With TASK, we obtain for the point defect Br_S in rhombohedral Sc₃CrS₆ in R-3 (16.7% Br) (remark: doubtful) a calculated largest eigenvalue gap in the neighborhood of the Fermi level of 0.476 eV.